## AsTeCl [P6_3mc]
vdW-DF-cx results
net moment: 0.00 μB/atom